{"formula": "one incorporated water molecule, molecular or as an OH pair, in amorphous Ga-Zn-O with atomic ratio Ga:Zn = 2:1", "xc": "r²SCAN", "remark": "a learned potential made the glass; not checked against measurements, and a related check on crystals missed", "σ over void-adjacent sites of E(2 OH) − E(molecule) [eV]": 0.34}